Calculations on the (100) facet of SmNi2Ge2 (I4/mmm) (thickness t = 4.1 Å) with HSE12 yield an average DOS within approximately ±0.2 eV of the Fermi level of 0.215 states/eV per atom and a DOS spin polarization near EF of 38.74 %.
With GAM, we obtain for the (100) facet of Hf2Zr2CN (Cmmm) (thickness t = 7.5 Å) an average DOS within approximately ±0.2 eV of the Fermi level of 0.837 states/eV per atom.
Calculations on Hf5Bi4 (I4/m) with GGA-PBEsol yield an average DOS within approximately ±0.2 eV of the Fermi level of 1.006 states/eV per atom, an elastic stiffness coefficient c11 of 73.85 GPa, an elastic stiffness coefficient c12 of 68.70 GPa, an elastic stiffness coefficient c13 of 49.03 GPa, an elastic stiffness coefficient c33 of 102.6 GPa and an elastic stiffness coefficient c44 of 37.74 GPa.
Calculations on the (110) facet of Pd4Ni5 (I4/mmm) (thickness t = 11.0 Å) with SOGGA yield an average DOS within approximately ±0.2 eV of the Fermi level of 1.556 states/eV per atom, a DOS spin polarization near EF of -76.94 % and a maximum spin magnetic moment on a single atom of 0.839 μB.
With TASK, we obtain for the (101) surface of rutile WO2 (P42/mnm) (9.4 Å film) an average DOS within approximately ±0.2 eV of the Fermi level of 0.106 states/eV per atom.
With GGA-PBEsol, we obtain for the (110) facet of HfTiNbPd (P4mm) (thickness t = 9.2 Å) an average DOS within approximately ±0.2 eV of the Fermi level of 1.335 states/eV per atom.
With r2SCAN meta-GGA, we obtain for the (100) facet of MgCu2Zn4 (I4/mmm) (thickness t = 9.5 Å) (remark: doubtful) an average DOS within approximately ±0.2 eV of the Fermi level of 0.231 states/eV per atom.
Calculations on the (010) facet of BaMg5Pt2 (Immm) (thickness t = 4.1 Å) with r2SCAN+SOC (remark: doubtful) yield an average DOS within approximately ±0.2 eV of the Fermi level of 0.550 states/eV per atom.
With HSE06 hybrid DFT, we obtain for the (100) surface of V5Si (Cmmm) (6.1 Å film) an average DOS within approximately ±0.2 eV of the Fermi level of 0.650 states/eV per atom.
With HSEsol, we obtain for the (110) facet of WMoGe4 (P4/mmm) (thickness t = 4.7 Å) an average DOS within approximately ±0.2 eV of the Fermi level of 0.501 states/eV per atom.
With BEEF-vdW, we obtain for the (110) facet of HfPdCu (I4mm) (thickness t = 14.3 Å) (remark: doubtful) an average DOS within approximately ±0.2 eV of the Fermi level of 0.481 states/eV per atom.
Calculations on the (100) facet of RuIrCu (P4/nmm) (thickness t = 10.7 Å) with HSE06 hybrid DFT yield an average DOS within approximately ±0.2 eV of the Fermi level of 0.673 states/eV per atom.
With WC, we obtain for the (100) facet of LaRh2Si2N (I4/mmm) (thickness t = 6.0 Å) an average DOS within approximately ±0.2 eV of the Fermi level of 0.589 states/eV per atom.
With r2SCAN meta-GGA, we obtain for the (11-20) facet of HfZrN2 (P-6m2) (thickness t = 6.3 Å) an average DOS within approximately ±0.2 eV of the Fermi level of 0.461 states/eV per atom.
With r2SCAN+SOC, we obtain for RhPtCu2 (R3m) an average DOS within approximately ±0.2 eV of the Fermi level of 1.051 states/eV per atom and an average electron speed at the Fermi level of 2.917 10⁵ m/s.
Calculations on the (110) facet of BaZn2 (Imma) (thickness t = 6.3 Å) with r2SCAN meta-GGA yield an average DOS within approximately ±0.2 eV of the Fermi level of 0.803 states/eV per atom.